Calculated properties

At the PET-OMat-S (machine-learned potential) level, tetragonal ordered CdSe0.5S0.5 (P-4m2) shows an alloy formation enthalpy from the F-43m parent compounds CdS and CdSe of 5.672 meV atom⁻¹.